First-principles data

TM run on MgHfTiAg intermetallic (P4mm, tetragonal) finished: reflectance at 589 nm = 60.43 %, n(589 nm) = 3.081, extinction coefficient k at 589 nm = 3.807, n(193 nm) = 0.907, extinction coefficient k at 193 nm = 2.043
r²SCAN run on titanium selenide (TiSe) (Pnma, orthorhombic), -3.6% biaxial strain in the (001) plane finished: reflectance at 589 nm = 47.72 %, n(589 nm) = 2.809, extinction coefficient k at 589 nm = 2.643, n(193 nm) = 2.198, extinction coefficient k at 193 nm = 2.125